Simulation summary

Q: What does PBEsol give for Zn2SSe [P3m1, trigonal] (+2.25% biaxial (0001) strain at constant perpendicular cell length)?
A: The direction-averaged hole mass mh (harmonic mean) is 0.310 m_e, the total energy per atom referenced to zero strain is 9.429 meV/atom and the average in-plane normal stress (+ tensile, − compressive) is 3.442 GPa.

Q: What does r2SCAN+rVV10 give for SrCaBr4 [P4/nmm, tetragonal]?
A: The direction-averaged hole mass mh (harmonic mean) is 1.399 m_e.

Q: What does r2SCAN+rVV10 give for AlGe2TaO6 [Fm-3m, cubic] (2.5 GPa)?
A: The direction-averaged hole mass mh (harmonic mean) is 0.428 m_e.

Q: What does PBE give for LiScCoH5 [P4/nmm, tetragonal] (remark: doubtful: the gap is so narrow that the bands may be inverted)?
A: The direction-averaged hole mass mh (harmonic mean) is 0.495 m_e.

Task: estimate the rev-vdW-DF2 result for Sn3GeO4 [Cm, monoclinic] (4 GPa).
Answer: direction-averaged hole mass mh (harmonic mean) 1.003 m_e

Q: What does r2SCAN+D3(BJ) give for α-Rh2O3?
A: The direction-averaged hole mass mh (harmonic mean) is 2.480 m_e.

Task: estimate the r²SCAN result for Ga2AlP2Sb [P3m1, trigonal] (remark: doubtful: the gap is so narrow that the bands may be inverted).
Answer: direction-averaged hole mass mh (harmonic mean) 0.173 m_e

Q: What does PBE give for Mg2Zn3S5 [R3m, rhombohedral] (biaxial ε∥ = +1.5%, (0001) plane)?
A: The direction-averaged hole mass mh (harmonic mean) is 0.546 m_e.

Task: estimate the LDA result for Na4ZrCO6 [C2] (remark: doubtful).
Answer: direction-averaged hole mass mh (harmonic mean) 3.101 m_e

Task: estimate the PW91 result for Sc5InN6 [P2/m, monoclinic].
Answer: direction-averaged hole mass mh (harmonic mean) 0.452 m_e

Q: What does WC give for an atomically thin sheet of In2GaSe3?
A: The direction-averaged hole mass mh (harmonic mean) is 3.012 m_e.

Q: What does GLLB-SC give for Cs2SrV4O12 [P4/mmm, tetragonal] (-1.5% [001] uniaxial strain) (remark: doubtful)?
A: The direction-averaged hole mass mh (harmonic mean) is 3.277 m_e.

Q: What does PBEsol+D3(BJ) give for HgZn3Se2Te2 [Pmm2, orthorhombic] (+1.5% [100] uniaxial strain)?
A: The direction-averaged hole mass mh (harmonic mean) is 0.110 m_e.

Q: What does r²SCAN give for Sc3Al2GaN6 [Pmm2] (on the lattice of Sc3Al2InN6)?
A: The direction-averaged hole mass mh (harmonic mean) is 0.445 m_e.

Q: What does PBE give for HfZrSn2O8 [Pm] (on the lattice of HfZrTi2O8) (remark: doubtful)?
A: The direction-averaged hole mass mh (harmonic mean) is 5.590 m_e.

Q: What does PBEsol give for spinel MgRh2O4 (uniaxial ε_[001] = -3%, ε⊥ = 0) (remark: doubtful)?
A: The direction-averaged hole mass mh (harmonic mean) is 5.138 m_e.